gas-phase protolysis MnCp2 + CH3SH → Mn(CH3S)Cp + CpH
functional: ωB97X-D3(BJ)
d(Mn–S) of the new bond in the first product: 2.26 Å
Mayer bond order (MBO) of the newly formed Mn–S bond in the first product: 1.06
net atomic charge of Mn in the first product by Hirshfeld partitioning: 0.38 e
r_H–C (new bond in product 2): 1.11 Å
Mayer bond order of the new H-C bond in the second product: 0.92